Calculated properties

When FeCuSb$_4$ (space group P2/m, No. 10) is calculated with DFT-r2SCAN, the enthalpy of formation is 0.09 eV per atom. We ran DFT-r2SCAN on Sr$_2$Ag$_2$In (space group C2/c, No. 15) and found that its enthalpy of formation is -0.40 eV per atom. When CaZn$_2$In$_2$ (space group I4/mmm, No. 139) is calculated with DFT-r2SCAN, the enthalpy of formation is -0.34 eV per atom. We ran DFT-r2SCAN on Li1 Pt6 V1 (space group P4/mmm, No. 123) and found that its enthalpy of formation is -0.51 eV per atom. We ran DFT-r2SCAN on ScTi$_2$S$_4$ (space group C2/m, No. 12) and found that its enthalpy of formation is -1.80 eV per atom. We ran r²SCAN+rVV10 on Ag$_5$SbTe$_4$ (space group C2/m, No. 12) and found that its enthalpy of formation is 0.01 eV per atom. When Na5V3Cl12 (space group P-62m) is calculated with r²SCAN+U, the enthalpy of formation is -1.83 eV per atom. We ran r²SCAN+U on TlBe$_2$NpCl$_8$ (space group R$\bar{3}$, No. 148) and found that its enthalpy of formation is -1.79 eV per atom. We ran DFT-r2SCAN on ScPdAl (space group P-62m) and found that its enthalpy of formation is -0.88 eV per atom. We ran DFT-r2SCAN on Ca$_3$Cu$_2$Al$_4$ (space group C2/m, No. 12) and found that its enthalpy of formation is -0.25 eV per atom. When C$_{15}$H$_{15}$N$_5$O$_4$ (space group P$\bar{1}$, No. 2) is calculated with r²SCAN+rVV10, the enthalpy of formation is -0.06 eV per atom. When Na$_3$Sc$_2$PaTe$_6$ (space group C2/m, No. 12) is calculated with r²SCAN+rVV10, the enthalpy of formation is -1.28 eV per atom.